{"formula": "CuPt-ordered InGaAs2", "xc": "LDA", "elastic constant C44 [GPa]": 30.75}
{"formula": "Mg4ZnO5", "sg": "I4/mmm, tetragonal", "xc": "MACE-MPA-0 (machine-learned potential)", "elastic constant C44 [GPa]": 120.8, "Poisson's ratio (Hill average)": 0.231, "longitudinal speed of sound in a polycrystal [km/s]": 8.345, "transverse speed of sound in a polycrystal [km/s]": 4.939, "elastic Debye temperature [K]": 762.0}
{"formula": "HfTiN2", "sg": "P4/mmm, tetragonal", "xc": "SevenNet-0 (machine-learned potential)", "elastic constant C44 [GPa]": 69.96, "Poisson's ratio (Hill average)": 0.322, "longitudinal speed of sound in a polycrystal [km/s]": 6.680, "transverse speed of sound in a polycrystal [km/s]": 3.426, "elastic Debye temperature [K]": 517.3}
{"formula": "FeCo4Ni3", "sg": "P3m1, trigonal", "xc": "PET-OMat-S (machine-learned potential)", "elastic constant C44 [GPa]": 69.96, "Poisson's ratio (Hill average)": 0.275, "longitudinal speed of sound in a polycrystal [km/s]": 5.489, "transverse speed of sound in a polycrystal [km/s]": 3.058, "elastic Debye temperature [K]": 458.7}